At the r2SCAN level, the copper cadmium oxide Cu₂CdO₄ [I4₁/a, no. 88] shows an elastic shear modulus of 56 GPa and a tensile modulus of 150 GPa.

At the r2SCAN level, the Fe-Co compound Fe₉Co₂ [C2/m, no. 12] shows an elastic shear modulus of 86 GPa and a tensile modulus of 224 GPa.

At the r2SCAN+rVV10 level, the silver gallium telluride Ag₂GaTe₃ [Imm2, no. 44] shows an elastic shear modulus of 9 GPa and a tensile modulus of 24 GPa.

At the r2SCAN level, Y2ZrO5 [Cmcm] shows an elastic shear modulus of 50 GPa and a tensile modulus of 136 GPa.

At the r2SCAN level, the Ta-Mn compound Ta₃Mn₂ [I4/mmm, no. 139] shows an elastic shear modulus of 117 GPa and a tensile modulus of 303 GPa.

According to r2SCAN, Sc3ZrN4 [Cmmm] has an elastic shear modulus of 175 GPa and a tensile modulus of 417 GPa.

At the r2SCAN level, Zr4AuIn3 [P4/mmm] shows an elastic shear modulus of 42 GPa and a tensile modulus of 112 GPa.

According to r2SCAN, magnesium orthovanadate [Cmce, no. 64] has an elastic shear modulus of 71 GPa and a tensile modulus of 177 GPa.